First-principles data

Pd₂AgZn in #123 by r²SCAN => enthalpy of formation -0.39 eV atom⁻¹
La₆GeBi₂Te₃ in #12, Ge(Bi)× defect, 36-atom supercell, elemental reference states by r2SCAN+rVV10 (remark: doubtful: it includes the strain energy of another functional's geometry) => defect formation enthalpy ΔH_f 0.40 eV
NbW₃CN₃ in #187, Sb(W) defect, site fraction 1/9 by HSE => N(E) within ~0.4 eV of E_F 0.245 states/eV per atom
Pb₆Cd₂SeTe₇ in #6, v(Cd)× defect (next to 6 Te), 32-atom supercell by DFT-LDA => calculated largest energy gap near the Fermi level 0.503 eV, calculated energy gap between occupied and unoccupied states 0.000 eV
Al₅As₂Sb₃ in #160 by r²SCAN => m_e* 0.19 m_0
platinum(IV) selenide (PtSe₂) in #166, W(Pt) defect, site fraction 1/8 by rVV10 => N(E) within ~0.4 eV of E_F 0.310 states/eV per atom
Pt₂GaSi in #11, v(Si)× defect, 32-atom supercell, elemental reference states by r²SCAN => defect formation enthalpy ΔH_f 2.38 eV
TiCoCu₂ in #69 by BEEF-vdW => cell volume per atom 12.5 Å³/atom
Pd₄Ni₂Ge₂Si(0 1 0) surface in #38, film 21.7 angstroms in thickness by HSE => workfunction 4.58 eV
chromium metal (Cr) in #223 by DFT-LDA => N(E) within ~0.4 eV of E_F 0.861 states/eV per atom
Mg₄GaSn in #123 by PET-OMat-S (machine-learned potential) => elastic tensor component C44 21.46 GPa, Poisson's ratio (Voigt–Reuss–Hill average) 0.287, longitudinal sound velocity v_l (polycrystalline) 4.572 km/s, polycrystalline transverse sound velocity 2.500 km/s, Debye temperature from elastic constants 285.1 K
Ti₁₁Sb₅ in #5, Bᵢ× defect, 32-atom supercell by r²SCAN => maximum host-atom displacement 0.419 Å
W₂RuSe₄ in #2, P(Se) defect (site 3 of 4), site fraction 1/16 by MACE-MPA-0+D3(BJ) (machine-learned potential) => energy of substitution 0.85 eV
zinc metasilicate (ZnSiO₃) in #72, As(Si) defect, site fraction 1/8 by HSE => lattice parameter along the a axis 9.326 Å, lattice parameter b 10.68 Å, c 5.607 Å, average bond length at the dopant site (4 nearest neighbors) 1.785 Å, change in average atomic volume -0.413 %
TiNi₄Al₅(1 1 0) surface in #123, film 6.0 angstroms in thickness by HSE12s (remark: doubtful: it includes the strain energy of another functional's geometry) => γ_surf 1.86 J/m^2
KCoCl₃(101̄0) surface in #194, film 5.9 angstroms in thickness by SCAN+rVV10 (remark: doubtful: it includes the strain energy of another functional's geometry) => γ_surf 0.14 J/m^2